First-principles data

When the gas-phase dissociation dmp → (CH3)2NCH2CH2 + CH2 (parent molecule: 3-dimethylaminopropyl radical) is calculated with PBE0-D3(BJ)//ωB97X-D3(BJ) (remark: not checked against measurements), the bond dissociation energy at 0 K is 4.16 eV. We ran r2SCAN ΔSCF on r2SCAN+rVV10 geometries on a surface Ti atom (bonded to 5 O, and to Cl of the adsorbate; 1.4 Å below the adsorbate-free surface's top heavy atom; one of 3 alike) beside the adsorbed product of the step HfCl4 → HfCl3* + Cl* on bare TiO2 rutile (110) surface (adsorbate coverage of 0.87 per nm²) (remark: its lab check passed, but had no case like this; its calibration, in a metal, may not carry over; the product may have lower forms; less sure, as electrons probably drifted into a level that the hole pulls down; less sure for a transition metal in a compound) and found that its Ti 2p3/2 XPS binding energy referred to the vacuum level of the surface before adsorption and calibrated to a single measured peak is 463.89 eV. When one Pd atom on free-standing monolayer 1H-MoSe2 with one Se vacancy in the upper face (where it lands from below) is calculated with r2SCAN+rVV10 (remark: this method missed its lab check), the z − z_mid, with z_mid the mid-plane of the sheet is -2.92 Å. We ran PBE0-D3(BJ)//ωB97M-V on the gas-phase reaction WF5 + NH3 → WF4(NH2) + HF (remark: not checked against measurements; the reactants first form a complex; the barrier from the reactants' complex may be much higher) and found that its one-step activation enthalpy at 298 K relative to the separated reactants is -15.5 kJ/mol. We ran transition-state theory with Eckart tunneling on PW6B95-D3(BJ)//ωB97X-D3(BJ) on the gas-phase reaction Zn(CH3)2 + HI → Zn(CH3)I + CH4 (remark: the same calculation in ωB97M-V missed its lab check on rates) and found that its log₁₀ of the second-order rate constant (cm³ molecule⁻¹ s⁻¹) in the infinite-pressure limit at 100 °C is -16.5, its log₁₀ of the second-order rate constant (cm³ molecule⁻¹ s⁻¹) in the infinite-pressure limit at 200 °C is -15.7, its log₁₀ of the second-order rate constant (cm³ molecule⁻¹ s⁻¹) in the infinite-pressure limit at 300 °C is -15.1 and its log₁₀ of the second-order rate constant (cm³ molecule⁻¹ s⁻¹) in the infinite-pressure limit at 400 °C is -14.7. When the gas-phase reaction WF6 + cyclo[OSiH2OSiH2] → W(OSiH2OSiH2F)F5 (second reactant: a molecular model of a siloxane ring of two Si; surface modeled: silica) is calculated with PBE0-D3(BJ)//ωB97X-D3(BJ) (remark: not checked against measurements), the 298 K reaction enthalpy is -175.6 kJ/mol. We ran r2SCAN molecular dynamics on the recoil ejection of SiCl from the surface of hydrogen-terminated silicon (100)-(2×1) with singly capped dimer atoms and 0.8 × 10¹⁴ cm⁻² of chlorine in place of hydrogen (recoil: 9.692 eV to whole SiCl, direction: outward normal, Si-Si bonds to surface: 3, depth of group's Si below highest atom: 1.94 Å, cell: 1.18 nm², temperature: 0 K, one trajectory) and found that its maximum substrate atom displacement at the moment of SiCl escape is 1.03 Å. When ring-C6 adsorbed on Si-terminated IrSi(011) (axes b < a < c) (ring-C6: a ring of bare carbon atoms) is calculated with rev-vdW-DF2, the sum of net atomic Bader charges over the adsorbate is -2.21 e, the Δφ on adsorption at 1.57 nm² per adsorbate is 0.09 eV and the upper end of the adsorbate's harmonic vibrational spectrum is 1312 cm^-1. We ran r2SCAN+rVV10 on polar orthorhombic (Pca21) HfO2 with C on 3.12% of the cation sites (stress-free, one quasi-random Hf31CO64 cell, uniform polarization reversal through the tetragonal structure) (remark: the tetragonal structure is distorted) and found that its volume per cation at the transition state is 33.24 Å³ and its theoretical bandgap energy (at the transition state) is 4.92 eV. When Pd_Sn in α-tin monoxide [P4/nmm] is calculated with r2SCAN+rVV10, the net atomic charge of Pd from Bader analysis, defect charge state -2 is -0.31 e. We ran PBEsol on rescaled r2SCAN geometries on a free-standing 0.63 nm diameter [001] nanowire of titanium aluminide [P4/mmm] (indices of the four-atom cell, 8 atoms per repeat, as Al4Ti4) (remark: not checked against measurements) and found that its E − E_bulk per atom at 0 K is 1.365 eV per atom and its excess energy normalized by the nominal surface area at 0 K is 2.19 J m⁻². We ran optB88-vdW//rev-vdW-DF2 on the reaction MoNCl2* → MoCl2* + N* on Mo/N-terminated β-Mo2N(001) (remark: this method puts whole depositions too far uphill) and found that its reaction energy E_rxn, non-interacting separate adsorbates is -0.11 eV. We ran PBEsol ΔSCF on r2SCAN+rVV10 geometries on a surface Ti atom (bonded to 5 N, and to N of the adsorbate; 0.2 Å above the adsorbate-free surface's top heavy atom) beside intact adsorbed NH2 on clean TiN(100) slab (adsorbate coverage of 0.86 per nm²) (remark: its lab check passed, but had no case like this) and found that its titanium 2p3/2 core-electron binding energy shift (ΔCEBE) from the same level in the substrate is 0.53 eV. When the aqueous cleavage of the Si-N bond of Si(NH2)3-NHSiH3 (a cluster model of silicon nitride) by water (helped by NH4⁺) (3 extra explicit H2O, [etchant] = 1 M, associative pathway) is calculated with ωB97M-V/C-PCM//B3LYP-D4 (remark: this method missed its lab check), the ΔG(TS4) vs. separated reactants (H transfer, 25 °C) is 34.3 kJ/mol, the free energy of the adduct INT4 relative to the isolated reactants at 25 °C is 26.7 kJ/mol, the G(TS5) − G(separated reactants) for H transfer at 25 °C is 40.6 kJ/mol, the free-energy difference at 25 °C (fifth intermediate, an adduct, minus separated reactants) is 19.8 kJ/mol, the Gibbs energy ΔG of transition state 6 (silicon–nitrogen bond cleavage) at 25 °C referenced to the reactants at infinite separation is 27.2 kJ/mol and the product-complex free energy at 25 °C, referenced to the free reactants is -62.4 kJ/mol. When an ordered monolayer of the phosphonic acid C12H27O3P (R-PO(OH)2 → RPO3* + H2, R = dodecyl) on bare Cu(100) is calculated with BEEF-vdW on rev-vdW-DF2 geometries (remark: this kind of calculation missed its lab check), the surface density that minimises the energy per adsorbed molecule (3.94, 4.51 and 5.26 compared) is 3.94 molecules/nm². We ran CCSD(T)//ωB97X-D3(BJ) on gaseous iPr-fmd (name: the neutral radical of the N,N'-diisopropylformamidinato ligand) (remark: not checked against measurements) and found that its vertical ionization potential is 8.94 eV, its adiabatic ionisation potential (AIP) for forming the rearranged cation is 5.64 eV, its vertical first electron affinity is 1.88 eV and its anion VDE is 2.14 eV. We ran PBE0-D3(BJ)//ωB97X-D3(BJ) on the reactant complex of the gas-phase ligand exchange Cu(hfac)(vtms) + AlH3 → CuH(vtms) + AlH2(hfac) (singlet; hfac: hexafluoroacetylacetonate, vtms: vinyltrimethylsilane, SiC5H12) (remark: not checked against measurements) and found that its 298 K enthalpy referenced to the isolated reactants is -69.7 kJ/mol. When polar orthorhombic (space group No. 29) ZrO2 co-substituted with Al (6.25% of cation sites) and Ga (6.25% of cation sites) plus compensating O-site vacancies (3.12% of O sites) (no applied stress, one quasirandom Zr28Al2Ga2O62 supercell, single-domain homogeneous reversal, Pbcm-mediated, O crossing from one side of the cation planes to the other) is calculated with DFT (PBEsol) (remark: not checked against measurements; the polar phase is strongly distorted; includes an atom's hop to another site), the ΔE_sw (switching barrier) is 135.0 meV per formula unit, the energy of the polarization-reversed state with respect to the starting state, for a fixed dopant arrangement is 21.6 meV per formula unit and the spontaneous polarisation along c, taken as half the switched charge is 77.8 μC/cm2. We ran r2SCAN+rVV10 on one H2O molecule in organosilicate glass (SiCOH) with two methyl groups to three Si (modelled as Si27C18O45H54) (at one cell's bottleneck, centred 2 Å from the nearest atom of the undisturbed glass, closest contact H to H 2.08 Å) (remark: the glass is a bond-switching model; a lower path may be missing) and found that its jump distance is 4.7 Å, its largest net host-atom displacement for the hop across the barrier is 0.6 Å, its saddle-point energy of that single hop relative to its higher-energy endpoint (lower-precision settings) is 0.32 eV and its barrier height of that single hop above the lower of its two minima, at coarser numerical settings is 0.50 eV. When an O atom (bonded to 2 Al at 1.75 to 2.05 Å and 1 Zr at 2.00 Å; 2.5 Å from the defect's centre; 0.5 Å into the amorphous Al2O3 from the interface) at an O vacancy (charge 0; 0.6 Å into the amorphous ZrO2 from the interface) in a stack of amorphous ZrO2 on amorphous Al2O3 is calculated with HSE06 hybrid DFT (remark: one small model of the interface), the ground-state intrinsic atomic orbital charge q_IAO of O is -0.80 e. We ran optB88-vdW//rev-vdW-DF2 on the reaction CH2* → CH* + H* on Ir(111) precovered with 3.9 C per nm² (1.03 nm² cell) (remark: not checked against measurements; an adsorbed state may be short-lived; the layer rearranges into a lower form than its reference; the search may have missed a lower arrangement of the layer) and found that its reaction energy E_rxn, non-interacting separate adsorbates is -0.37 eV. We ran DD-PBE0 on self-trapped holes (a peroxide at charge +2) in amorphous In-Ga oxide (In:Ga = 2:1) (on atoms within a few Å of an O site at the top of the valence band, originally bonded to Ga at 1.81 Å, In at 2.08 Å, In at 2.14 Å) (remark: a learned potential made the glass; not checked against measurements, and a related check on crystals missed; a single hole may be bound too weakly; one site in one model) and found that its trap depth E_c − E_t (2+/+) is 0.89 eV, its trap depth E_c − E_t (+/0) is 2.05 eV, its trap level E_t − E_v (2+/+) is 2.26 eV and its trap level E_t − E_v (+/0) is 1.10 eV. We ran r2SCAN+rVV10 on MoF6 adsorbate on a clean NiSi(010) substrate, space group Pnma (No. 62, standard setting), b shortest (undissociated, 0.89 molecules/nm²) (remark: partly dissociated, with a bond stretched by over 18%; the thin slab distorts; the surface is metastable, as it has a lower form; at best metastable, as a reacted form is lower in r2SCAN+rVV10) and found that its length of the shortest adsorbate-to-surface F-Ni bond is 2.13 Å, its length of the shortest adsorbate-to-surface F-Si bond is 1.67 Å and its largest change in molybdenum-fluorine bond length on adsorption is 0.415 Å. When W_i in Nb4N3 [I4/mmm] is calculated with r2SCAN meta-GGA (remark: not checked against measurements), the E_sol(W) vs. bulk W is 8.05 eV. We ran LAK on r2SCAN geometries on a Ga atom (bonded to 4 O; 2.93 Å from the defect) at interstitial H (charge -1; as H on metal; nearest metals Zn at 1.7 Å, In at 1.9 Å, Ga at 2.9 Å, In at 3.1 Å and Ga at 3.5 Å) in amorphous InGaZnO4 (cooled at 270 K/ps) (remark: such values missed their lab check; a learned potential made the glass; usually not the lowest form at this charge; includes a lasting rearrangement of the glass) and found that its ⁷¹Ga QCC (C_Q) is 17.1 MHz. When polar o-HfO2 with 12.5% of the cations replaced by La and 3.12% of the O sites left vacant as compensation (film orientation (001), biaxial strain -2%, alloy model: one Hf28La4O62 SQS, domain state: single, tensor axes: 1 = long axis, 3 = P direction from the fluorite reference) is calculated with DFT (PBEsol) (remark: not checked against measurements; the polar phase is strongly distorted), the piezoelectric tensor component e33 is 0.27 C m⁻², the piezoelectric tensor component e31 is 0.70 C m⁻², the piezoelectric tensor component e32 is -0.85 C m⁻², the piezoelectric tensor component e15 is 0.50 C m⁻² and the piezoelectric tensor component e24 is 1.18 C m⁻². We ran rev-vdW-DF2 on the reaction OH* → H* + O* on Al-terminated Al3Ti(110) (remark: this method missed its lab check) and found that its forward activation barrier from the adsorbed reactant is 0.56 eV. We ran r2SCAN+rVV10//rev-vdW-DF2 on SiH2I* → SiH2* + I* on the Si-terminated TaSi2(10-12) surface (remark: the same calculation in rev-vdW-DF2 missed its lab check) and found that its forward activation barrier from the adsorbed reactant is 0.26 eV. We ran RPBE on r2SCAN+rVV10 geometries on an isolated Sn atom on unsupported graphene with a carbon divacancy (remark: the same calculation in r2SCAN+rVV10 missed its lab check; the highest hop lies on one face, not in the crossing) and found that its transition-state energy relative to the isolated atom, for passage through the sheet is -1.12 eV and its energy change from an adatom on the pristine sheet to the transition state for crossing the sheet is -1.14 eV. We ran r2SCAN+rVV10 on HfI4 adsorbed on bare Ru(0001) (coverage 0.99 per nm², intact) (remark: partly dissociated, with a bond stretched by over 18%) and found that its adsorbate charge state from Bader charge analysis (net charge, electron gain negative) is 0.06 e and its adsorbate-induced work function change is -1.29 eV. When an O atom (of a hydroxyl; neighbours Ga at 1.89 Å (which has 4 O), Zn at 2.19 Å (5 O); H at 0.966 Å; 0.97 Å from the defect) at interstitial H (charge -1; as a hydroxyl; nearest metals Ga at 2.4 Å, Zn at 2.7 Å, Ga at 2.9 Å, In at 3.1 Å and In at 3.2 Å) in amorphous In-Ga-Zn oxide (In:Ga:Zn = 1:3:2) is calculated with LAK ΔSCF on r2SCAN geometries (remark: a learned potential made the glass; metals trap two of the electrons, and in HSE06 such forms are almost never as stable as charge +1; includes a lasting rearrangement of the glass; without the cell's charged background, about 0.2 eV higher per unit of positive charge), the O 1s core-level shift (CLS) from the mean O binding energy in the pristine film is 0.54 eV. We ran r2SCAN+rVV10 on HfCp(NMe2)3 adsorbed on dried amorphous SiO2, with strained, exposed Si and 1.4 free OH per nm² (undissociated, 0.69 molecules/nm²) (remark: partly dissociated, with a bond stretched by over 18%; one small patch, and a learned potential made the glass; the surface is metastable, as it has a lower form) and found that its adsorbate charge state from Bader charge analysis (net charge, electron gain negative) is 0.00 e and its adsorption-induced vacuum level shift is -1.41 eV.